Computed values

[r²SCAN+D4] hexagonal BaCdCO3F2 (space group P63/m): electron effective mass m* = 0.51 mₑ
[PBEsol] Cu2CaSiSe4 (space group I-42m): electron effective mass m* = 0.15 mₑ
[r2SCAN] tetragonal Zr5Co (space group P4/mmm), +3% shear strain between [100] and [001]: electronic DOS in a window of about ±0.2 eV centered on the Fermi energy = 1.064 states/eV per atom, E(ε) − E(0) = 2.735 meV atom⁻¹, σ_shear = 1.396 GPa
[PET-OMat-S+D3(BJ) (machine-learned potential)] CdPbAs2 (space group I-42d): bulk modulus = 47 GPa